Simulation summary

compound  symmetry  system  method  remark  result
electron-induced dipolar dissociation of gaseous SeOF into F⁻ and SeO⁺  -  -  ωB97M-V//ωB97X-D3(BJ)  not checked against measurements  reaction threshold energy from thermochemistry at 0 K 10.07 eV
a-In-Ga-O (cation ratio In:Ga = 1:1)  -  O atom (neighbours Ga at 1.86 Å (which has 4 O), Ga at 1.93 Å (4 O), In at 2.15 Å (5 O); 2.95 Å from the defect) at an O vacancy holding one H (charge 0; as H on metal; the missing O was bonded to 1 In and 2 Ga; nearest metals In at 1.6 Å, Ga at 2.0 Å, Ga at 2.7 Å, Ga at 3.5 Å and In at 3.7 Å)  HSE06 on r2SCAN geometries  a learned potential made the glass; this form is never the stable one in HSE06  spin-up minus spin-down s-electron count in the atomic PAW sphere 0.005 electrons; n_p↑ − n_p↓ within the atomic PAW sphere 0.053 electrons
lutetium-doped GaN, hexagonal BN-like polymorph with planarity enforced, 16.7% cation-site doping  -  wz (0001) in-plane lattice, ε_∥ = -1%, 1 SQS, Ga40Lu8N48  DFT-r2SCAN  not checked against measurements  total energy relative to the wurtzite-structure film 496.8 meV per formula unit
gaseous SiHF2Cl  -  name: chlorodifluorosilane  ωB97X-D3(BJ)  -  Si partial atomic charge (Hirshfeld) 0.51 e; H partial atomic charge (Hirshfeld) -0.05 e; Hirshfeld charge per F atom -0.19 e; Cl partial atomic charge (Hirshfeld) -0.09 e
Ce-substituted Pca2₁ ZrO2, 12.5% of cation sites  -  single-domain (001) epitaxial film at 0% in-plane biaxial strain, single Zr28Ce4O64 SQS, 1 ∥ long axis, 3 ∥ polarization defined relative to the fluorite phase  DFT-PBEsol  not checked against measurements  elastic stiffness C11 339 GPa; elastic stiffness C22 366 GPa; elastic stiffness C33 361 GPa; elastic stiffness C23 133 GPa; elastic stiffness C13 118 GPa; elastic stiffness C12 142 GPa
gas-phase reaction NbH3Cp2 → NbHCp2 + H2  -  -  RPBE//PBE0-D3(BJ)  not checked against measurements  enthalpy of reaction at 298 K 66.5 kJ mol⁻¹
gaseous Al(iBu)3⁻  -  doublet, anion of: triisobutylaluminium (TIBA)  ωB97X-D3(BJ)  the ion is at best metastable  Al partial atomic charge (Hirshfeld) 0.13 e; least positive Hirshfeld charge on one isobutyl ligand -0.39 e; most positive Hirshfeld charge on one isobutyl ligand -0.35 e; Hirshfeld spin population on the Al atom 0.69; lowest Hirshfeld spin population on one isobutyl ligand 0.08; highest Hirshfeld spin population on one isobutyl ligand 0.11
a-SiO2 functionalized with OH at 4.1 groups/nm²  -  C atom (in CF2; bonded to 2 F, and to O and Si of the surface) of reacted CF2 (inserted into a surface Si-O bond), adsorbed at a surface density of 0.69 × 10¹⁴ per cm²  HSE06 ΔSCF on r2SCAN+rVV10 geometries  not checked against measurements; one small patch, and a learned potential made the glass; the surface is metastable, as it has a lower form; other products may be lower  shift in C 1s core ionisation energy relative to carbon attached to 2 F in CF2 gas -2.22 eV
gas-phase dissociative ionization e⁻ + CoCp(NH3) → CoCp⁺ + NH3 + 2 e⁻  -  -  ωB97M-V//ωB97X-D3(BJ)  not checked against measurements  reaction threshold energy from thermochemistry at 0 K 8.02 eV
rutile GeO2  No. 136  H–As complex (H_i–As_Ge), most stable configuration of each charge state  DFT-r2SCAN  the pair may not be bound; not checked against measurements  trap level E_t − E_v (0/+2) 2.08 eV; rate of change with pressure of E_T − E_V for the (+2/0) level 30 meV/GPa; d(E_C − E_T)/dp, +2/0 level 22 meV/GPa
elementary step SiI2OH* → SiI2* + OH* on the Ru/Si-terminated (110) surface of RuSi in the CsCl structure type  -  -  rev-vdW-DF2  not checked against measurements  ΔE_r (each adsorbed species calculated separately) 1.17 eV
gaseous RuFCl3⁺  -  doublet, cation of: trichlorofluororuthenium  r2SCAN-D4//ωB97X-D3(BJ)  -  quartet-state electronic energy with respect to the doublet state 0.09 eV